{"formula": "RbIO3", "sg": "Pmn21", "xc": "HLE17", "median photon energy hν for optical transitions [eV]": 6.968}